DFT-HSE06 predicts that Tl$_4$Cu$_3$F$_{10}$ in I4/mmm has a calculated electronic band gap of 0.0 eV.

r²SCAN+U gives Na$_3$Cr(BO$_3$)(PO$_4$) in P2$_1$/m a shortest B–O distance of 1.33 angstrom, a shortest P–O distance of 1.53 angstrom, a shortest Cr–O distance of 1.95 angstrom and a shortest Na–O distance of 2.23 angstrom.